Simulation summary

| formula | symmetry | case | functional | remark | defect formation enthalpy ΔHf [eV] |
|---|---|---|---|---|---|
| Rb2KNbO4 | I-42m | neutral K-on-Rb antisite, 40-atom cell, from the pure elements | r²SCAN | - | -0.11 |
| CdZn₅S₅Se | Cm | neutral selenium-on-sulfur antisite (site 4 of 5), 36-atom supercell, referenced to the pure elements | AM05 | doubtful: it includes the strain energy of another functional's geometry | 0.20 |